| Compound | Symmetry | System | Functional | Remark | Result |
|---|---|---|---|---|---|
| single Mo atom on free-standing ML 1T-PtS2 with a top-bottom S vacancy pair at the shortest possible separation | - | - | HSE06+rVV10 on r2SCAN+rVV10 geometries | the same calculation in r2SCAN+rVV10 missed its lab check; includes a lasting relaxation of the sheet; the empty opening is metastable; a lower state that displaces an atom of the sheet isn't counted | maximum binding energy over all sites, relative to the free atom (positive = bound) 4.54 eV; most favorable site energy, adatom on the perfect sheet as reference -3.06 eV |
| K single atom on pristine 1T-phase PtS2 monolayer, free-standing | - | - | RPBE on r2SCAN+rVV10 geometries | the same calculation in r2SCAN+rVV10 missed its lab check | maximum binding energy over all sites, relative to the free atom (positive = bound) 1.66 eV; transition-state energy relative to the isolated atom, for passage through the sheet 4.21 eV |
| isolated Fe atom on defective free-standing ML InSe (one V_Se, upper face) | - | - | HSE06+rVV10 on r2SCAN+rVV10 geometries | the same calculation in r2SCAN+rVV10 missed its lab check | maximum binding energy over all sites, relative to the free atom (positive = bound) 2.98 eV; transition-state energy relative to the isolated atom, for passage through the sheet -1.28 eV; most favorable site energy, adatom on the perfect sheet as reference -1.85 eV; energy at the top of the pass-through path measured from the adatom state on the pristine monolayer -0.16 eV |
| one Mo atom on free-standing monolayer InSe with one Se vacancy in the upper face | - | - | r2SCAN+rVV10 | this method missed its lab check | maximum binding energy over all sites, relative to the free atom (positive = bound) 4.34 eV; lowest-energy-site energy with respect to bulk molybdenum 1.65 eV; most favorable site energy, adatom on the perfect sheet as reference -3.46 eV |
| one Ag atom on free-standing single-layer h-BN with one missing B atom, under 6% biaxial tensile strain | - | - | r2SCAN+rVV10 | this method missed its lab check | maximum binding energy over all sites, relative to the free atom (positive = bound) 4.19 eV; transition-state energy relative to the isolated atom, for passage through the sheet -3.55 eV; lowest-energy-site energy with respect to bulk silver -1.02 eV; energy relative to bulk Ag at the transition state for passing through -0.38 eV; most favorable site energy, adatom on the perfect sheet as reference -3.85 eV; energy at the top of the pass-through path measured from the adatom state on the pristine monolayer -3.21 eV |
| one Rh adatom on freestanding perfect h-BN monolayer with the in-plane lattice expanded by 2% biaxially | - | - | HSE06+rVV10 on r2SCAN+rVV10 geometries | the same calculation in r2SCAN+rVV10 missed its lab check | maximum binding energy over all sites, relative to the free atom (positive = bound) 1.09 eV; transition-state energy relative to the isolated atom, for passage through the sheet 5.08 eV |
| single In atom on freestanding monolayer h-BN with a divacancy | - | - | r2SCAN+rVV10 | this method missed its lab check | maximum binding energy over all sites, relative to the free atom (positive = bound) 5.09 eV; transition-state energy relative to the isolated atom, for passage through the sheet -4.66 eV; lowest-energy-site energy with respect to bulk indium -2.44 eV; energy relative to bulk In at the transition state for passing through -2.02 eV; most favorable site energy, adatom on the perfect sheet as reference -4.77 eV; energy at the top of the pass-through path measured from the adatom state on the pristine monolayer -4.34 eV |
| one Cu atom on free-standing 1L 1H-MoS2 with a 21.8°-misoriented 5-7 tilt boundary with S-S bonds | - | - | RPBE on r2SCAN+rVV10 geometries | the same calculation in r2SCAN+rVV10 missed its lab check | maximum binding energy over all sites, relative to the free atom (positive = bound) 2.34 eV; transition-state energy relative to the isolated atom, for passage through the sheet -2.02 eV; most favorable site energy, adatom on the perfect sheet as reference -1.56 eV; energy at the top of the pass-through path measured from the adatom state on the pristine monolayer -1.24 eV |
| Co | No. 225 | pair of Mn atoms, each substituting for Co,, 108-site supercell, 2.60 Å apart, on lattice sites 2.48 Å apart, sharing 4 host neighbours, parallel moments | r2SCAN | this method missed its lab check on indium's pairs in Cu and Ag; r2SCAN overstates cobalt's moment | Eb (positive if bound) -0.071 eV |
| single Rh atom on freestanding graphene with a four-atom vacancy (one C atom and its three neighbours missing) | - | - | r2SCAN+rVV10 | this method missed its lab check | maximum binding energy over all sites, relative to the free atom (positive = bound) 5.31 eV; lowest-energy-site energy with respect to bulk rhodium 0.47 eV; most favorable site energy, adatom on the perfect sheet as reference -3.92 eV |
| Ir | Fm-3m | C-O pair (interstitial C and O off-centre on a vacant Ir site), 108-site supercell, 1.25 Å apart, sharing 3 host neighbours, C beside 3 Ir, O beside 12 Ir | RPBE on rescaled r2SCAN geometries | not checked against measurements; may include binding to the vacancy beside O; the interaction reaches far, so further shells and periodic images may matter | Eb (positive if bound) 1.041 eV |
| one Fe atom on free-standing single-layer 1H-MoS2 with a lone substitutional Nb on one Mo position | - | - | HSE06+rVV10 on r2SCAN+rVV10 geometries | the same calculation in r2SCAN+rVV10 missed its lab check | maximum binding energy over all sites, relative to the free atom (positive = bound) 3.06 eV; most favorable site energy, adatom on the perfect sheet as reference -2.02 eV |